Simulation summary

When Bi3SbSe8 (space group P1) is calculated with MS-PBEl, the directionally averaged hole effective mass (harmonic mean) is 0.636 m_e.